DFT results

r²SCAN run on alpha-Al2O3 in R-3c, chlorine–carbon defect pair (Cl(O)–C(Al)), q = 0 finished: Bader charge on a single O atom at 1.7 Å from the defect centre = -1.43 e, Bader charge on a single O atom at 1.8 Å from the defect centre = -1.43 e, O Bader charge averaged over 2 atoms located 2.6 Å from the center of the defect = -1.63 e, Bader charge on a single O atom at 2.8 Å from the defect centre = -1.67 e, O Bader charge averaged over 2 atoms located 2.9 Å from the center of the defect = -1.65 e, Al Bader charge averaged over 3 atoms located 2.9 Å from the center of the defect = 2.50 e
r²SCAN run on a-InGaZnO (In:Ga:Zn = 3:2:1), O atom (bonded to 3 In and 1 Ga; 2.69 Å from the defect) at an O vacancy (charge 0; the missing O was bonded to 1 In, 2 Ga and 1 Zn; nearest metals In at 1.6 Å, Ga at 1.6 Å, Ga at 2.7 Å, Zn at 3.1 Å and Ga at 3.2 Å) (remark: not checked against measurements; a learned potential made the glass; the structure isn't a minimum in HSE06; with the core hole its sign may differ) finished: initial-state O 1s core-level binding energy shift relative to the O average in the defect-free film = 0.39 eV, initial-state chemical shift of the O 1s XPS binding energy from the same atom's defect-free value = -0.15 eV
RPBE run on a single Ge adatom on Cu(100) (remark: the same calculation in r2SCAN+rVV10 missed its lab check on barriers) finished: adatom migration barrier for hopping in the most favorable direction = 0.635 eV, exchange diffusion barrier with a surface atom = 0.641 eV
HISS run on O vacancy near the SiO2 interface on the polar faces of 4H-SiC (model 3), depth 3.2 Å from interface 1 into amorphous SiO2, 4H-SiC Si face (0001), site bonded to 2 Si (remark: one site in one model; one charge is only metastable; the same calculation in HSE06 missed its lab check) finished: thermodynamic transition level ε(+1/0) relative to the 4H-SiC valence band maximum = -0.39 eV, thermodynamic transition level ε(0/-1) relative to the 4H-SiC valence band maximum = 6.09 eV, thermodynamic transition level ε(0/-2) relative to the 4H-SiC valence band maximum = 5.11 eV, thermodynamic transition level ε(-1/-2) relative to the 4H-SiC valence band maximum = 4.13 eV
r²SCAN run on interstitial H in amorphous In-Ga-Sn oxide (In:Ga:Sn = 4:1:1) (remark: a learned potential made the glass; not checked against measurements; the RPA puts such levels lower in energy) finished: intersite standard deviation of the (+1/-1) level position (hydride centres only in the -1 state) = 0.25 eV
r²SCAN+rVV10 on rescaled r²SCAN geometries run on Ta4N5 in I4/m, neutral N vacancy, the lowest of the inequivalent N sites, removed N referred to the pure element (remark: not checked against measurements) finished: defect formation enthalpy ΔH_f = 2.97 eV
BEEF-vdW on rev-vdW-DF2 geometries run on bare (111)-oriented iridium surface, ordered monolayer of the carboxylic acid C5H10O2 (R-COOH → RCOO* + ½ H2, R = butyl) (remark: not checked against measurements; a thicker slab probably binds a little more strongly; a small difference, which magnifies errors) finished: differential reaction energy per molecule from 3.93 to 4.49 molecules/nm² (negative = favorable) = -0.5 eV, differential reaction energy per molecule from 4.49 to 5.24 molecules/nm² (negative = favorable) = -0.3 eV
r²SCAN+rVV10 on rev-vdW-DF2 geometries run on adsorbate-free GaN(10-10), ordered monolayer of the carboxylic acid C5H10O2 (R-COOH → RCOO* + H*, R = butyl, H* on a surface anion) (remark: not checked against measurements; a small difference, which magnifies errors) finished: differential reaction energy per molecule from 2.43 to 3.04 molecules/nm² (negative = favorable) = -3.9 eV, differential reaction energy per molecule from 3.04 to 4.06 molecules/nm² (negative = favorable) = -2.5 eV
ωB97M-V//r²SCAN+rVV10 run on clean Sc2O3(111), bixbyite (D5_3) structure, reaction Sc* + TaCl5(g) → [1 Ta in Sc's place, with 2 Cl adsorbed]* + ScCl3(g) at a top Sc atom (originally bonded to 5 O), simulation cell with a 1.67 nm² cross-section parallel to the surface (remark: not checked against measurements) finished: conversion reaction energy = -3.79 eV
r²SCAN+rVV10 run on Mo(110) with no preadsorbed species, gain peak (mostly the antisymmetric C-H stretch of CH3 bonded to C; the higher in wavenumber of 2 such) in the infrared difference spectrum (after less before, reacting groups only, field normal to the surface, 20 cm-1 line width) of the step Ru(dmbd)(CO)3 → Ru(dmbd)(CO)2* + CO* (dmbd = 2,3-dimethylbutadiene), cell covering 1.1 square nanometres (remark: such values missed their lab check in r2SCAN+rVV10; the product may have lower forms) finished: ω_harm = 3081 cm^-1
PW6B95-D3(BJ)//ωB97X-D3(BJ) run on the gas-phase protolysis InCl3 + HBr → InBrCl2 + HCl (remark: the same calculation in ωB97M-V missed its lab check on activation energies; the saddle lies below the separated products) finished: enthalpy barrier at 298 K with respect to the free reactants on the singlet potential energy surface = -19.8 kJ mol⁻¹
r²SCAN run on amorphous indium-gallium oxide (1:5 In:Ga), O atom (bonded to 1 In and 2 Ga; 2.60 Å from the defect) at an O vacancy holding one H (charge -1; as H on metal; the missing O was bonded to 1 In and 2 Ga; nearest metals Ga at 1.7 Å, In at 1.8 Å, Ga at 2.2 Å, Ga at 3.2 Å and Ga at 3.3 Å) (remark: such values missed their lab check; a learned potential made the glass; metals trap two of the electrons, and in HSE06 such forms are almost never as stable as charge +1) finished: electric quadrupole coupling constant C_Q of the O-17 nucleus = 6.12 MHz, EFG tensor asymmetry = 0.46
r²SCAN+rVV10 run on a single Co adatom on Ta(110) with Mo in a quarter of its top layer (remark: not checked against measurements; functionals disagree on its spin; the added element's arrangement is assumed) finished: adatom migration barrier for hopping in the most favorable direction = 0.631 eV, exchange diffusion barrier with a surface atom = 1.294 eV
HSE06 run on HfO2 in Pca2_1, vacancy–carbon defect pair (V(O)–C(O)), charge +1, spin 1/2, on the O site with 4 Hf at a mean 2.18 Å and the O site with 4 Hf at a mean 2.18 Å, about C1 symmetry, nucleus: C with 4 Hf at 2.15 to 2.44 Å, part of the defect and with the most spin (remark: this charge is never the stable one; the electron may be partly the host's own) finished: smallest-magnitude principal value of the ¹³C hyperfine tensor = -17.2 MHz, A(¹³C) principal value (second largest in magnitude) = -19.3 MHz, ¹³C hyperfine tensor eigenvalue with the largest absolute value = 155 MHz, core spin-polarisation contribution to the ¹³C Fermi contact term = -68.5 MHz
HSE06 run on diamond-cubic Ge, sulfur–aluminum defect pair (S(Ge)–Al(Ge)), M_tot = 0 μ_B at q = +1, M_tot = 1 μ_B at q = 0 (remark: depends on the cell's size; such barriers missed their lab check, and real ones can be far lower) finished: Marcus barrier for electron capture in charge state +1 = 0.26 eV, ΔE_b for hole capture, q = 0 (classical, from potential energy curves along the configuration coordinate) = 1.05 eV, Marcus barrier height for hole trapping at the defect with charge 0 = 1.58 eV
HSE06 run on Si dangling bond with three Si back-bonds in the near-interface region of Si(001) covered by SiO2, model 3, 0.8 Å into the Si from interface 2, total charge 0, reaction: Si• + H2O → Si-OH + H (remark: one path at one site in one model; the bonds that change differ from those named; the released atom ends up bonded, not free; not checked against measurements) finished: E_TS − E(DB⁰) − E(H2O, gas) = 1.05 eV
B3LYP-D4/C-PCM run on the aqueous cleavage of the Si-B bond of SiH2(OH)-BH3⁻ (a cluster model of boron-doped silicon) by water (helped by H3PO4), 3 further explicit waters, etchant at 1 mol/L, direct path with no adduct (remark: this method missed its lab check) finished: Gibbs energy change at 25 °C on going from the structure at the foot of the ωB97M-V barrier to the one at its top = 59.0 kJ mol⁻¹
optB86b-vdW on r²SCAN geometries run on Ti2AlC in P63/mmc, Be on Ti's site (remark: not checked against measurements) finished: solution energy of Be relative to bulk Be and bulk Ti = 2.80 eV
LDA run on Ruddlesden-Popper phase Sr4Ti3O10, (001) film clamped to the lattice of LaNiO3, space group Cmce, the ideal Ruddlesden-Popper cell's axes a ≤ b, single domain at 0 K and fixed strain (remark: the same calculation in r2SCAN+rVV10 missed its lab check; the Ruddlesden-Popper cell can't hold tilts that may lower it) finished: mean static dielectric constant ε_0 = 61.4, static dielectric constant perpendicular to the film = 48.1, total (electronic + ionic) dielectric constant along a = 68.1, b-axis static dielectric constant = 68.1, static ε_r along c = 48.1
HSE06 on r²SCAN geometries run on a-InGaZnO (In:Ga:Zn = 1:3:2), Ga atom (bonded to 5 O; 2.68 Å from the defect) at interstitial H (charge -1; as a hydroxyl; nearest metals Ga at 2.5 Å, Zn at 2.5 Å, Zn at 2.6 Å, Ga at 2.7 Å and In at 2.9 Å) (remark: such values missed their lab check; a learned potential made the glass; metals trap two of the electrons, and in HSE06 such forms are almost never as stable as charge +1; includes a lasting rearrangement of the glass) finished: nuclear quadrupole coupling constant C_Q of ⁷¹Ga = 16.0 MHz
r²SCAN run on an N dangling bond (backed by three Ga) with O in place of the N near the interface of Al2SiO5 on GaN(0001), 1.3 Å into the GaN from interface 2, the N face, (000-1), of GaN against Al2SiO5 (remark: one site in one model; not checked against measurements) finished: passivation energy relative to molecular O2 and N2, E_F at GaN mid-gap, negative when exothermic = -3.99 eV
r²SCAN run on additional O atom in a-Ru50Ti50, in one cell, at the highest saddle of the easiest endless path, with nearby atoms Ti 1.92, Ti 2.00, Ti 2.02, Ru 2.11, Ru 2.19 Å away (remark: a learned potential made the glass; no mode is imaginary here, as the unstable one also moves the host) finished: wavenumber of the lowest of three localised oxygen modes in a rigid host = 306 cm^-1, vibrational wavenumber of O in the frozen host (intermediate of three modes) = 405 cm^-1, O vibrational frequency (frozen host, highest of three modes) = 534 cm^-1
r²SCAN run on amorphous indium-gallium oxide (1:2 In:Ga), O atom (bonded to 1 In and 2 Ga; 1.72 Å from the defect) at interstitial H (charge -1; as a hydroxyl; nearest metals Ga at 2.5 Å, In at 2.6 Å, Ga at 2.8 Å, In at 2.9 Å and Ga at 2.9 Å) (remark: such values missed their lab check; a learned potential made the glass; metals trap two of the electrons, and in HSE06 such forms are almost never as stable as charge +1; includes a lasting rearrangement of the glass; the sign means little, as η is near 1) finished: electric quadrupole coupling constant C_Q of the O-17 nucleus = -4.06 MHz, EFG tensor asymmetry = 0.92
rev-vdW-DF2 run on α-cristobalite SiO2(101) slab bearing 4.9 single silanols (≡Si-OH) per square nanometer of surface, band of the skeletal bend at CH bonded to two C and O (mixed with the skeletal bend at Hf bonded to five O; the lower in wavenumber of 2 such; one mode per cell) at the reacting site after the step O-H* + Hf(OiPr)4 → O-Hf(OiPr)3* + iPrOH, cell covering 1.6 square nanometres (remark: not checked against measurements; the product may have lower forms) finished: integrated IR absorption intensity per cell, polarised along the surface normal = 6.6 km/mol
LAK ΔSCF on r²SCAN geometries run on TiN(111)/o-Hf0.5Zr0.5O2/TiN(111) heterostructure with extra O at an areal density of 5.6 nm⁻², Hf atom (bonded to 6 O at 2.00 to 2.28 Å; 2.1 Å from the defect's centre; 2.8 Å into the orthorhombic Hf0.5Zr0.5O2 from the electrode's outer plane that the polarization points towards) at an O vacancy (3.9 Å into the orthorhombic Hf0.5Zr0.5O2 from the electrode's outer plane that the polarization points towards) in a stack (remark: atoms' shifts narrowly missed their lab check; one small model of the interface; the oxide has a head-to-head domain wall; without the defect, a final state screened by an electron from the metal, up to 1 eV under the poorly screened one; a final state screened by an electron from the metal, up to 1 eV under the poorly screened one; the frozen core made Hf's shifts 21% too large in test molecules) finished: Hf 4f chemical shift relative to the same atom in the absence of the defect = -0.61 eV
DD-PBE0 on HSE06 geometries run on zinc blende GaAs in F-43m, selenium–oxygen defect pair (Se(As)–O(As)), charge +1, spin 1/2, about Cs symmetry, nucleus: As with 4 Ga at 2.43 to 2.46 Å, 6.32 Å from the atom with the most spin (remark: this charge is never the stable one; rough, as it's sensitive to the k-mesh) finished: arsenic-75 quadrupolar coupling constant C_Q = 19.2 MHz
optB86b-vdW run on AbA BcB CbC BaB polytype of 4-layer WSe2, stacking written from the bottom layer up, anion sites capitalized (remark: not checked against measurements; sensitive to the choice of valence shells) finished: areal binding energy per interlayer interface = 25.00 meV/Å²
RPBE//rev-vdW-DF2 run on Al(CH3)2 on θ-CuAl2(001), Al-terminated, precovered with dmap at 2.2 nm⁻², 1.83 nm² cell, dmap: 1-dimethylamino-2-propoxide (remark: the same calculation in rev-vdW-DF2 missed its lab check on clean surfaces; the surface itself rearranges) finished: formation energy w.r.t. Al(s) + CH4(g) + H2(g) = 2.10 eV
RPBE//rev-vdW-DF2 run on RuF5* → RuF4* + F* on RuAl(100), Al-terminated, 2.8 CH3CH(CH2)CH3 nm⁻² precoverage, 1.07 nm² of surface per periodic cell finished: TS energy shift, covered minus clean surface, gas-referenced = 1.24 eV
r²SCAN run on amorphous indium-zinc oxide (1:3 In:Zn), Zn atom (bonded to 3 O at 1.86 to 1.98 Å), non-defective cell, melt-quench realization 7 (remark: such values missed their lab check; a learned potential made the glass) finished: zinc-67 quadrupolar coupling C_Q = 44.6 MHz, EFG tensor asymmetry = 0.66
r²SCAN+rVV10 run on GaEt3/Al(111) (clean surface), adsorbed without dissociation, 0.91/nm² (remark: at best metastable, as a reacted form is lower in r2SCAN+rVV10) finished: surface deformation energy = 0.01 eV, adsorbate distortion energy = 0.61 eV, adsorbate-surface interaction energy relative to the deformed fragments = -1.35 eV, non-local van der Waals contribution to the adsorption energy = -0.50 eV
HSE06 run on zircon (ZrSiO4), hydrogen–hydrogen defect pair (H(i)–H(i)), charge +1, spin 1/2, about C1 symmetry, nucleus: O with 1 Si at 1.61 Å and 2 Zr at 2.16 to 2.21 Å, 2.16 Å from the atom with the most spin (remark: this charge is never the stable one) finished: ¹⁷O HFC principal value A_ii (lowest in magnitude) = -2.45 MHz, principal component of A(¹⁷O) with the second-largest magnitude = 4.17 MHz, ¹⁷O principal hyperfine coupling constant (largest in magnitude) = 4.62 MHz, core-polarization contribution to the ¹⁷O isotropic hyperfine coupling constant = 0.99 MHz